DFT results

Task: estimate the TPSS result for an atomically thin sheet of WMoS₄.
Answer: electron affinity 4.2 eV